Simulation summary

Formula	Symmetry	System	Functional	Remark	Result
gas-phase dissociation HfF4(py)⁺ (in loosely held pieces) → HfF3(py) + F⁺	-	py: pyridine	ωB97M-V//ωB97X-D3(BJ)	not checked against measurements	dissociation energy D_0 14.07 eV
ordered Hf₀.₅Zr₀.₅O₂	Cmmm	Er_{Zr}	r²SCAN with HSE06 band edges + a polaron self-interaction correction	the host's gap may be too narrow; this method missed its lab check; 4f levels left out	charge-state transition level (0/-1) referenced to the VBM 0.56 eV; charge-state transition level (0/-1) under the CBM 4.74 eV
cleavage of the Si–N bond of the silicon nitride cluster model Si(NH₂)(OH)₂-N(SiH₃)₂ by HF in aqueous solution	-	3 further explicit waters, etchant at 1 mol/L, associative path	PBE0-D3(BJ)/SMD//B3LYP-D4	this method missed its lab check; the change with temperature is unreliable; probably overstates the barrier, as another protonated group would leave first; a lower path may exist; ωB97M-V's Si-N barriers are far below those from measured etch rates	log10 of the per-bond transition state theory rate in s⁻¹ at 80 °C in 1 M etchant 2.4
4H-SiC	P63mc	B on C's site next to interstitial O, 4H polytype, charge -1, Cs symmetry, local vibrational mode: the highest of 2, shared by the defect's O and B	r²SCAN	-	harmonic wavenumber ν̃ 1267 1/cm; harmonic vibrational frequency with the defect's ¹¹B replaced by ¹⁰B 1285 1/cm; harmonic LVM frequency with the defect's ¹⁶O replaced by ¹⁸O 1223 1/cm; ω_harm (²⁸Si → ³⁰Si at one Si 1.58 Å from defect O) 1264 1/cm
a free-standing (100) film of 8 cation layers cut from rock salt (Fm-3m) MgO	-	2×2 cell, with 2 HF taken up on each face per 35 Å² cell	one-shot HSE06 on r²SCAN+rVV10 orbitals and geometries	not checked against measurements; sensitive to the arrangement of H; the k-mesh can miss a band edge	χ (bulk CBM, two-surface average) 0.76 eV
gaseous LaCp2	-	name: bis(cyclopentadienyl)lanthanum	ωB97M-V//ωB97X-D3(BJ)	not checked against measurements; a ground state's spin is unsure; spin-contaminated	electron affinity (adiabatic) 0.39 eV
missing N atom near the interface of an Al₂O₃ film on GaN(0001)	-	6.1 Å into the GaN from interface 2, the N face, (000-1), of GaN against Al2O3, at a site bonded to 4 Ga	r²SCAN	one site in one model; the same calculation in HSE06 missed its lab check	Hubbard U of the defect level, U_eff, with q = +1 as the middle charge state 2.41 eV; Hubbard U of the defect level, U_eff, with q = 0 as the middle charge state 0.17 eV
the reaction Ir(MeCp)(chd)* → Ir(cyclo[CH2CHCHCHCHCH])(MeCp)* + H* on Ir(211)	-	chd: 1,3-cyclohexadiene	harmonic transition-state theory on RPBE//rev-vdW-DF2	a pose with a barely broken bond is lower; DFT didn't follow the whole path	base-10 logarithm of the per-site reverse rate constant in s⁻¹ at 300 °C and unit coverages -7.9
anatase titanium(IV) oxide	-	Fe_{Ti}, charge +1, spin 3/2, about D2d symmetry, nucleus: Ti with 6 O at 1.91 to 2.01 Å, 3.8 Å from the atom with the most spin, mean of 4 alike	DD-PBE0 on HSE06 geometries	a lower, rearranged state exists	net spin within the atom's Voronoi cell 0.003 electrons
Si–Br bond scission via acid hydrolysis with H₃O⁺(aq) in the post-halogen-etch silicon model cluster SiH(SiH₃)₂–Br	-	3 further explicit waters, etchant at 1 mol/L, associative path	ωB97M-V/SMD//B3LYP-D4	this method missed its lab check; probably too high, as the hydronium must stay beside the bond	ΔG of the reactant complex vs. separated reactants (25 °C) 36.2 kJ/mol; relative Gibbs energy of the intermediate adduct (25 °C, separated reactants taken as zero) 50.6 kJ/mol; ΔG(TS2, Si–Br cleavage + H transfer) vs. separated reactants at 25 °C 57.3 kJ/mol; ΔGPC relative to isolated reactants (T = 25 °C) 54.0 kJ/mol
amorphous 4:2:3 indium-gallium-zinc oxide	-	In atom (with a share of the trapped electrons; neighbours O at 2.16, 2.18, 2.24, 2.25 and 2.28 Å; nearest metal In at 2.80 Å; 4.8 Å from the defect) at interstitial H (charge -1; as a hydroxyl; nearest metals In at 2.6 Å, In at 2.7 Å, In at 2.8 Å, In at 2.8 Å and Zn at 3.1 Å)	HSE06 on r²SCAN geometries	such values missed their lab check, which had only other elements; a learned potential made the glass; it may ionize in a larger cell; metals trap two of the electrons, and in HSE06 such forms are almost never as stable as charge +1; includes a lasting rearrangement of the glass	QCC C_Q for In-115 -133 MHz; quadrupole asymmetry parameter η 0.44
gas-phase reaction [LaBr3]2 → 2 LaBr3	-	-	a collision-limit estimate on ωB97M(2)//PBE0-D3(BJ)	not checked against measurements	log10 of the upper limit to the high-pressure-limit rate constant (s⁻¹) at 200 °C -4.0; log10 of the upper limit to the high-pressure-limit rate constant (s⁻¹) at 300 °C 0.0; log10 of the upper limit to the high-pressure-limit rate constant (s⁻¹) at 400 °C 2.9
entrance-channel complex of the gas-phase CH₃C(O)OH + Si(OCH₃)(OSiH₃)₃ → Si(OH)(OSiH₃)₃ + CH₃OC(CH₃)O reaction	-	singlet; second reactant: a molecular model of a methoxy group; surface modeled: silica	ωB97X-D3(BJ)	-	carbon–oxygen distance for the bond that the reaction forms 3.61 Å; Mayer bond order for the carbon–oxygen bond established in the course of the reaction 0.00
beta-gallium sesquioxide	C2/m	Ba_{Ga}, on the 4i site with 4 O neighbours at a mean 1.85 Å	r²SCAN with HSE06 band edges + a polaron self-interaction correction	the host's gap may be too narrow; the carriers probably lie mostly on the host's atoms; this method missed its lab check	charge-state transition level (+2/0) referenced to the VBM 1.52 eV; charge-state transition level (+2/0) under the CBM 2.67 eV; charge-state transition level (0/-1) referenced to the VBM 1.80 eV; charge-state transition level (0/-1) under the CBM 2.40 eV
regular As-As bond with added H near the interface of Al2O3 on As-terminated In0.5Ga0.5As(001)	-	1.2 Å into the In0.5Ga0.5As from interface 1, the upper As-terminated (001) face of In0.5Ga0.5As against Al2O3	HSE06	one site in one model	net spin magnetic moment in charge state +1 0.00 Bohr magnetons; d(H–As), shortest bond of the H atom, q = +1 1.513 Å; IAO-based partial atomic charge on H at total charge +1 0.00 e
w-Al₀.₆₇Sc₀.₃₃N:Lu with Lu at 12.5% of cation sites	-	stress-free, one quasi-random Al26Sc16Lu6N48 cell, lowest unconstrained path found for polarization reversal in 48 formula units	HSE06 on r²SCAN+rVV10 geometries	-	calculated Eg (at the transition state) 2.94 eV
S in place of one Ni atom in the top plane of the ferromagnetic Ni(100) surface	-	S relaxes off the site	rev-vdW-DF2	this method missed its lab check on pure metals	formation energy of substitutional S from gaseous H₂S, yielding H₂ gas and ferromagnetic bulk Ni -1.85 eV; energy change on moving the impurity to this site from an equivalent site 5.2 Å below the surface -2.10 eV
polar orthorhombic (Pca21) HfO2 with La on 6.25% of the cation sites and compensating vacancies on 1.56% of the O sites	-	(111) film at -3% biaxial strain, one quasi-random Hf30La2O63 cell	r²SCAN+rVV10	-	Born effective charge Z* of La (average) 4.32 e; Born effective charge Z* of Hf (average) 5.18 e; Born effective charge Z* of O (average) -2.60 e
homogeneous gas reaction in which RuOF₄ and Al(CH₃)₃ swap ligands to yield RuO(CH₃)F₃ and Al(CH₃)₂F	-	-	transition-state theory with Eckart tunneling on ωB97M-V//ωB97X-D3(BJ) (ωB97X-V for some structures)	not checked against measurements; overstated, as the saddle lies below the reactants	log10 k_HPL at 100 °C (k in cm³/molecule/s) -11.8; log10 k_HPL at 200 °C (k in cm³/molecule/s) -12.3; log10 k_HPL at 300 °C (k in cm³/molecule/s) -12.7; log10 k_HPL at 400 °C (k in cm³/molecule/s) -12.9
TiO₂ in the rutile structure with Al on 2 of the Ti sites and 1 O site left vacant in 8 formula units	-	lowest arrangement found, (100) film at 0% biaxial strain, space group Cm, the ideal rutile cell's axes, single domain at 0 K and fixed strain	LDA	the same calculation in r2SCAN+rVV10 missed its lab check; undoped rutile TiO2 comes out much too soft	minimum principal static relative permittivity 27.8; intermediate principal component of the diagonalized static dielectric tensor 34.4; highest principal value of the static permittivity tensor 67.4
gas-phase dissociative ionization e⁻ + GeH3(vinyl) → GeH2(vinyl)⁺ + H + 2 e⁻	-	-	B2GP-PLYP-D3(BJ)//ωB97X-D3(BJ)	not checked against measurements	0 K thermochemical threshold energy 10.51 eV
the aqueous cleavage of the Ge-N bond of Ge(OH)3-NHGe(OH)3 (a cluster model of the oxidised surface of a nitride of Ge) by HF	-	3 further explicit waters, etchant at 1 mol/L, associative path	r²SCAN-D4/SMD//B3LYP-D4	this method missed its lab check; the change with temperature is unreliable	log10 of the per-bond transition state theory rate in s⁻¹ at 80 °C in 1 M etchant 9.0
indium gallium zinc oxide	P2/m	Si_{Ga}–V_{O} pair, with its cations ordered, on the O site with 1 Ga + 3 In neighbours at a mean 2.15 Å, net spin 1 μB at charge +2 and 0 μB at charge +1, in a metastable form at charge +1	DD-r²SCAN	one charge is never the lowest (negative U); the pair isn't bound at some charges; such values missed their lab check	vertical electron photoionization energy of the defect in charge state +1 1.80 eV; photon energy of vertical emission on hole capture at charge +1, if radiative 2.28 eV; vertical excitation energy from the VBM to the defect level, initial charge state +2 4.05 eV
bare (0001) face of ruthenium	-	tricarbonyl(2,3-dimethylbutadiene)ruthenium adsorbed on a full inhibitor layer of (dimethylamino)trimethylsilane (bound by SiMe3(NMe2) → SiC5H14N* + ½ H2; 1.9 per nm²), less one molecule per cell,, 1.57 nm² cell	transition-state theory on r²SCAN+rVV10	not checked against measurements; with estimated vibrations	Arrhenius Ea for molecular desorption at 250 °C 4.17 eV; log10 of the frequency factor for molecular desorption in s⁻¹ at 250 °C 19.8; log10[k_des,mol (s⁻¹)] at 150 °C -29.9; log10[k_des,mol (s⁻¹)] at 250 °C -20.4; log10[k_des,mol (s⁻¹)] at 350 °C -14.0
clean NiSi(010) (Pnma setting, b the shortest axis)	-	Al atom (in C4H10AlO; bonded to O and C, and to Ni and Si of the surface) of reacted AlMe2(OiPr) (split into C4H10AlO (on Ni and Si) and CH3 (on Si)), coverage 0.44 per nm²	PBEsol ΔSCF on r²SCAN+rVV10 geometries	its lab check passed, but had no case like this; the thin slab distorts; the surface is metastable, as it has a lower form; its calibration, in a metal, may not carry over; other products may be lower	Al 2p3/2 core-electron binding energy (CEBE) from EF on a scale anchored to one measured line 72.87 eV
dissociation of adsorbed SiClN(C(CH₃)(NCH(CH₃)₂))(CH(CH₃)₂) into adsorbed iPr-amd and adsorbed SiCl on Co/Si-terminated CoSi₂(110)	-	iPr-amd: N,N'-diisopropylacetamidinate	harmonic transition-state theory on rev-vdW-DF2	this method missed its lab check on barriers; no saddle, as the path falls straight to the products	log₁₀ of the forward rate constant kf (s⁻¹) at 200 °C 9.9; log₁₀ of the forward rate constant kf (s⁻¹) at 300 °C 10.4; log₁₀ of the forward rate constant kf (s⁻¹) at 400 °C 10.7; base-10 logarithm of the per-site reverse rate constant in s⁻¹ at 300 °C and unit coverages 3.9
4-layer WSe₂ with AbA BcB CaC AbA stacking	-	sites lettered from the bottom, anions in capitals	r²SCAN+rVV10	not checked against measurements	zone-center VBM energy with the top-side vacuum level set to zero -5.149 eV; layer-resolved VBM weight (layer 1, numbered bottom to top) 4 %; layer-resolved VBM weight (layer 2, numbered bottom to top) 28 %; layer-resolved VBM weight (layer 3, numbered bottom to top) 49 %; layer-resolved VBM weight (layer 4, numbered bottom to top) 19 %; CBM energy at 0.53 of the distance from Γ to K, referenced to the top-surface vacuum level -3.869 eV
NiAl	Pm-3m	free-standing 1.07 nm thick (111) film, 13 atomic layers, both faces Al-terminated, with 7.1 Cl atoms/nm² adsorbed in an ordered layer on the top face	r²SCAN	not checked against measurements	energy of adsorption per chlorine atom from 1/2 Cl₂, negative when bound, neglecting zero-point vibrations -2.47 eV
SiHCl⁻ + H dissociation channel of electron attachment to an isolated SiH₂Cl molecule	-	-	ωB97M-V//ωB97X-D3(BJ)	not checked against measurements	0 K thermochemical threshold energy 1.32 eV
a free-standing (0001) film of 2 cation layers cut from wurtzite (P63mc) ZnO	-	2×2 cell, with 2 × (F⁻ added on the positive face and H⁺ added on the negative face) per 36 Å² cell	LDA on r²SCAN+rVV10 geometries	not checked against measurements; rough, as the bare film leaves this phase	ΔE per surface charge pair added by HF uptake, vs. the bare slab (negative if favorable) -0.962 eV
CH₃C(N)NCH(CH)CH₂(ads) → CH₃C(N)N(ads) + CH₂CHCH(ads) on mixed-terminated (Al/Co) CoAl(110)	-	-	RPBE//rev-vdW-DF2	not checked against measurements	reaction energy relative to isolated adsorbed species, without coadsorbate interactions -0.61 eV
fluorite-type PtAl2	Fm-3m	(111) top surface, current in that plane and perpendicular to [10-1], single crystal with fully diffuse surfaces	r²SCAN + a Boltzmann size-effect model	not checked against measurements; its bulk resistivity comes from a calculation that missed its lab check	square-wire resistivity at 295 K and 5 nm linewidth 22.6 micro-ohm cm; square-wire resistivity at 295 K and 10 nm linewidth 14.6 micro-ohm cm; square-wire resistivity at 295 K and 20 nm linewidth 10.5 micro-ohm cm